DFT results

optB88-vdW//r2SCAN+rVV10 run on bare Cu(111), reaction HfCpCl3 → Hf(C5H5)Cl2* + Cl* (HfCpCl3 = trichloro(cyclopentadienyl)hafnium) at a full inhibitor layer of aniline (bound by aniline → C6H6N* + ½ H2; 5.4 per nm²), less one molecule per cell,, 1.48 nm² cell (remark: not checked against measurements) finished: transition-state energy referenced to the reactants at infinite separation = 1.40 eV, surface reaction barrier starting from the adsorbed state = 2.12 eV, inhibitor-induced shift in transition-state energy (inhibited minus uninhibited surface, each at its best site) = 2.03 eV, E(adsorbed products) − E(separated reactants) = 0.03 eV
HSE06 run on ZnO, sodium dopant on a zinc site, most favourable atomic arrangement for each defect charge (remark: not checked against measurements) finished: relaxation volume (charge state -1, electron reservoir at the VBM) = 4.9 Å3, relaxation volume in charge state -1 with the Fermi level at the conduction band minimum = 2.3 Å3, dE_f/dε_∥ ((001) biaxial strain, tension positive, charge state -1, E_F = E_VBM) = -45 meV/%, rate of change of formation energy with axial tensile strain, stress applied along [100] only, charge -1, electron chemical potential at the valence band maximum = -13 meV/%
r2SCAN+rVV10 run on gaseous carbon monoxide (CO), O atom (bonded to C), single molecule in vacuum finished: bond length d(O-C) = 1.13 Å
r2SCAN+rVV10 run on Hf0.5Zr0.5O2:Si (6.25 cat%) in the monoclinic P21/c phase, ε_xx = ε_yy = +3% referred to the polar phase's (001) plane, this phase's own lowest-energy orientation, one SQS realization, Hf15Zr15Si2O64 (remark: not checked against measurements) finished: average clamped static dielectric constant = 18.3, out-of-plane static dielectric constant at constant strain, long and twofold axes lying in the film plane = 19.8, tr(ε_∞)/3 = 4.60, lowest principal static κ at fixed strain = 15.9, intermediate principal component of the static permittivity tensor (clamped) = 19.0, ε_max^S (static, largest principal value) = 20.1
rev-vdW-DF2//r2SCAN+rVV10 run on OH-terminated α-cristobalite SiO2(101), 4.9 single SiOH/nm², reaction O-ZrCl3* + H2O + H2O → O-ZrCl2(OH)* + HCl + H2O (co-reactant's ligand exchange; following O-H* + ZrCl4 → O-ZrCl3* + HCl; the grafted Zr is bonded to one O and one OH of the surface), in-plane supercell area 1.63 nm² (remark: not checked against measurements) finished: co-adsorption energy of both molecules before reaction, negative if bound = -1.71 eV, reaction energy ΔE, separated reactants → separated products = 0.23 eV, reaction energy ΔE, separated reactants → adsorbed products (before desorption) = -0.69 eV, E_des (both gaseous products together) = 0.92 eV
RPBE//r2SCAN+rVV10 run on bare W(110), reaction C6H18NSi2* + H2O → SiMe3(NHSiMe3) + OH* at a full inhibitor layer of hexamethyldisilazane (bound by SiMe3(NHSiMe3) → Si2C6H18N* + ½ H2; 2.0 per nm²), 1.48 nm² cell (remark: r2SCAN+rVV10 missed its lab check on layers' densities and losses; some of the layer's molecules broke further as it was packed) finished: E(adsorbed products) − E(separated reactants) = -1.85 eV, overall reaction energy, separated reactants to separated products = -2.82 eV, overall reaction energy, separated reactants to separated products (annealed surface) = -3.00 eV, desorption energy of the gaseous by-product = -0.97 eV
scalar-relativistic PBE0 run on isolated neutral Ga–Ge diatomic system, lowest-energy electronic solution found, vs. two non-interacting atoms (remark: not checked against measurements) finished: interaction energy ΔE_int at 2 Å = -1.072 eV, interaction energy ΔE_int at 2.2 Å = -2.077 eV
HSE06 run on Si, interstitial copper adjacent to gallium at a substitutional site, most favourable atomic arrangement for each defect charge finished: minimum principal component of the elastic dipole tensor for q = 0 (positive = expansive) = 5.0 eV, median of the three elastic dipole tensor eigenvalues for the defect with charge 0 (positive when the crystal tends to expand) = 5.0 eV, highest principal component of the elastic dipole tensor, P_max (charge state 0, positive for expansion of the host) = 6.2 eV
r²SCAN run on ZrB2 (space group P6/mmm), AlB2 prototype, fully relaxed shear in the (10-11)[-12-10] slip system finished: strain perpendicular to the slip plane at a shear strain of 1.4% = 0.0 %, strain perpendicular to the slip plane at a shear strain of 3.5% = 0.1 %, strain perpendicular to the slip plane at a shear strain of 7% = 0.3 %, strain perpendicular to the slip plane at a shear strain of 10.5% = 0.8 %, strain perpendicular to the slip plane at a shear strain of 14% = 1.4 %, strain perpendicular to the slip plane at a shear strain of 17.5% = 2.2 %
RPBE//rev-vdW-DF2 run on reaction of adsorbed Ti(CH3)Cl3 with adsorbed AlCl2 to give adsorbed Ti(CH3)Cl2 and adsorbed AlCl3 on Al-terminated γ-TiAl(110) (remark: this method puts whole depositions too far uphill; may include the slab's own magnetism) finished: ΔE_rxn (species adsorbed separately) = 0.19 eV
r2SCAN on HSE06 geometries run on c-BN, native nitrogen interstitial, charge +1, spin 1, about D2d symmetry, nucleus: B with 4 N at 1.55 to 1.59 Å, 2.87 Å from the atom with the most spin, mean of 8 alike (remark: in a test radical the isotropic part was over 25% off the all-electron value) finished: isotropic component of the boron-11 hyperfine interaction = 0.05 MHz, ¹¹B anisotropic hyperfine constant b (A∥ = a + 2b) = 0.74 MHz
r2SCAN+rVV10 run on isolated slab with 8 metal-atom layers built from bulk ferroelectric Pca21 ZrO2 in the (011) orientation, polar axis along c, 1×2 supercell, 1 O²⁻ transferred from the negative to the positive surface per 76 Å² (remark: not checked against measurements) finished: effective coordination number CN_eff for cation plane 7, starting from the surface with positive polarization charge = 6.4, effective coordination number CN_eff for cation plane 8, starting from the surface with positive polarization charge = 5.0
r²SCAN run on NaCl-type Al0.75Sc0.25N with 8.33% Zn and 8.33% Si substitution on the cation sublattice, 0 GPa, Al28Sc12Si4Zn4N48 quasirandom supercell, single configuration (remark: the same calculation in r2SCAN+rVV10 missed its lab check) finished: E − E_wz = 296.8 meV per formula unit
RPBE//rev-vdW-DF2 run on surface reaction Mo(OH)Cl4* + H* → MoCl4* + H2O* on the Si-terminated (112) surface of tetragonal MoSi2 (remark: the surface itself rearranges; the saddle is only one stage's, and another may be higher; DFT didn't follow the whole path) finished: E_TS − E_IS, with the reactants adsorbed separately as the initial state = 1.63 eV
r2SCAN on r2SCAN+rVV10 geometries run on a-SiBCN (8 at.% H, Si28B24N54C8H10 supercell), one HF molecule, most stable location in one simulation box, center-to-nearest-atom distance in undisturbed glass: 2.51 Å, shortest contact: H···N 1.53 Å (remark: not checked against measurements; the glass is a bond-switching model; for the intact gas, which may also react with the glass) finished: solution energy E_sol (gas-phase reference, negative = bound) = -0.76 eV
LAK on r2SCAN geometries run on Si3Ge:Te (P-4m2, 4.17% of Si sites, [Te] = 1.5×10²¹ cm⁻³), ordered alloy, periodic array of neutral dopants, site beside 2 Si and 2 Ge, at the undoped r2SCAN lattice, site symmetry mm2, no spin-orbit coupling (remark: not checked against measurements; another form is close in energy, and other methods may prefer it) finished: number of free electrons donated by each dopant atom = 2
RPBE-D3//r2SCAN+rVV10 run on HfCl4 on a fluorinated β-Ga2O3(010) slab with 2.9 terminal and 8.7 bridging F per square nanometre, coverage 0.73 per nm², reacted: split into HfCl3 (on F and Ga) and Cl (on Ga), 1 Hf-Cl bond opened (remark: not checked against measurements; the surface is metastable, as it has a lower form; other products may be lower) finished: ΔE_ads, reactive, from the gas phase (exothermic < 0) = -1.50 eV
HSE06 on r2SCAN+rVV10 geometries run on Ca-doped polar orthorhombic Hf0.5Zr0.5O2 (Pca2₁) with Ca on 3.12% of cation sites and charge-compensating vacancies on 1.56% of O sites, (111)-oriented film at -3% epitaxial strain, biaxial, one Zr16Hf15CaO63 special quasirandom structure, uniform switching through the t-phase (remark: not checked against measurements) finished: ΔE_sw (switching barrier) = 27.5 meV per formula unit
r²SCAN run on antipolar orthorhombic Pbca ZrO2 with a lithium cation fraction of 6.25% and a compensating oxygen-vacancy concentration of 4.69% of O sites, 0 GPa, Zr30Li2O61 quasirandom supercell, single configuration (remark: not checked against measurements) finished: relative energy with respect to the monoclinic phase = 44.0 meV per formula unit
r2SCAN+rVV10 run on one Cl atom on free-standing graphene with a six-atom hole (one ring) whose 6 rim atoms each carry one H (remark: not checked against measurements; roughly relaxed, and needn't be a minimum or a saddle) finished: energy relative to the free atom (held at the neck of the widest channel) = 0.61 eV
RPBE//rev-vdW-DF2 run on reaction Al(acac)(CH3)* → Al(CH3)* + acac* on Rh(111), acac: acetylacetonate finished: E_a from the adsorbed reactant = 1.20 eV
TASK on r2SCAN geometries run on heavily Sb-doped Si3Ge (P-4m2) with 2.08% substitution on the Ge sublattice (2.5×10²⁰ cm⁻³), neutral dopants arranged periodically in an ordered alloy, fixed undoped r2SCAN cell, without spin-orbit interaction (remark: not checked against measurements) finished: number of free electrons donated by each dopant atom = 1
PBEsol run on isolated Ir adatom on Ir(111) with in-surface W at a concentration of 1/4 ML (remark: not checked against measurements; the added element's arrangement is assumed) finished: adatom migration barrier for hopping in the most favorable direction = 1.038 eV
ωB97X-D3(BJ) run on gaseous Si(CF3)Cl2, name: dichloro(trifluoromethyl)silicon finished: zero-point vibrational energy (ZPVE) = 0.488 eV, min. harmonic vib. freq. = 40 cm⁻¹, largest harmonic wavenumber = 1202 cm⁻¹
rev-vdW-DF2 run on an adlayer of CO on Si-terminated tetragonal WSi2(112), 1.24 nm² cell (remark: not checked against measurements; the surface itself rearranges; at best metastable in rev-vdW-DF2) finished: E_ads per adsorbate at 8.0 nm⁻² (average, negative = bound) = -0.80 eV, E_ads per adsorbate at 12.1 nm⁻² (average, negative = bound) = -0.59 eV
r²SCAN run on amorphous Ga-Zn-O with Ga:Zn = 1:5, Zn atom (bonded to 4 O; 3.76 Å from the defect) at an O vacancy (charge +2; the missing O was bonded to 4 Zn; nearest metals Zn at 1.9 Å, Zn at 2.4 Å, Zn at 2.7 Å, Zn at 2.8 Å and Ga at 3.1 Å) (remark: such values missed their lab check; a learned potential made the glass; includes a lasting rearrangement of the glass) finished: ⁶⁷Zn quadrupole coupling constant (C_Q) = 20.2 MHz, EFG asymmetry parameter η = 0.40
r2SCAN on r2SCAN+rVV10 geometries run on AlN(10-10), with one NH2 on each top Al and one H on each top N, F atom (in F5W; bonded to W; accepting 2 H bonds from N; one of 4 alike) of the adsorbed product of the step N-H* + WF6 → N-WF5* + HF, coverage 1.08 per nm² (remark: the product may have lower forms) finished: Bader effective charge of fluorine in the ground state = -0.73 e, net Bader charge of the core-ionized fluorine atom, core-hole charge included = -0.01 e, extra electrons in the adsorbate's Bader volumes with the core hole relative to the ground state (overestimate of charge transfer) = 0.18, initial-state ΔBE(F 1s) range across like atoms (max − min) = 0.31 eV
LAK run on O vacancy in an Mo(110)/amorphous SiO2/Mo(110) stack with 1.8 more O per nm², distance to the outermost electrode plane 6.1 Å, interface 2, in am-SiO2, coordination 2 Si, sheet density 8.9×10¹³ cm⁻² (remark: one site in one model; includes a wider rearrangement of the stack; not checked against measurements) finished: formation energy with E_F at the electrode Fermi level, relative to O2 molecules = 4.80 eV, ΔE_scav for O from this site to an interstitial position in the bulk-like part of the electrode (< 0 favourable) = 3.78 eV
RPBE run on CaF2-type CoSi2, manganese dopant on a cobalt site (remark: not checked against measurements) finished: diagonal component of the isotropic elastic dipole tensor, P_11 = P_22 = P_33 (positive for lattice expansion) = 4.1 eV
ωB97M-V without VV10//ωB97X-D3(BJ) run on gaseous GaH3(NHMe2), name: (dimethylamine)trihydridogallium finished: molecular dipole moment = 4.91 D
PBEsol run on (Mg, Si)-codoped w-AlN with Mg on 8.33% and Si on 8.33% of cation sites, 0 GPa, Al40Mg4Si4N48 quasirandom supercell, single configuration finished: open-circuit longitudinal sound velocity along the c axis = 10.59 km s⁻¹
ωB97M-V//ωB97X-D3(BJ) run on gas-phase dissociation C2N2⁺ → CN⁺ + CN, parent molecule: cyanogen (remark: not checked against measurements; unsure, as CCSD(T) disagrees) finished: ΔE_diss(0 K) = 7.09 eV